Simulation summary

Task: estimate the r2SCAN+U result for SrZnCoP₂O₈ (No. 2).
Answer: electrons per atom (filled shells, O 2p) 5.1 and band centre from the valence band top (filled shells, O 2p) -3.43 eV

Task: estimate the r2SCAN result for AgPd₁₂La₄ (No. 229).
Answer: electrons per atom (filled shells, La 5d) 2.0, band centre from the Fermi level (filled shells, La 5d) -2.99 eV, electrons per atom (filled shells, La 4f) 0.2, band centre from the Fermi level (filled shells, La 4f) -2.51 eV, electrons per atom (filled shells, Pd 4d) 9.3 and band centre from the Fermi level (filled shells, Pd 4d) -2.88 eV

Q: What does r2SCAN give for Ti6RhTe2 (P-62m)?
A: The electrons per atom (filled shells, Ti 3d) is 3.0, the band centre from the Fermi level (filled shells, Ti 3d) is -1.61 eV, the electrons per atom (filled shells, Rh 4d) is 8.2, the band centre from the Fermi level (filled shells, Rh 4d) is -3.47 eV, the electrons per atom (filled shells, Te 5s) is 1.6 and the band centre from the Fermi level (filled shells, Te 5s) is -13.36 eV.

Q: What does r2SCAN+U give for Mo₃Co₂Cs₂O₁₂ (No. 19)?
A: The electrons per atom (filled shells, Cs 5p) is 6.0, the band centre from the valence band top (filled shells, Cs 5p) is -7.11 eV, the electrons per atom (filled shells, Co 3d) is 7.1, the band centre from the valence band top (filled shells, Co 3d) is -2.28 eV, the electrons per atom (filled shells, Mo 4d) is 3.4 and the band centre from the valence band top (filled shells, Mo 4d) is -4.45 eV.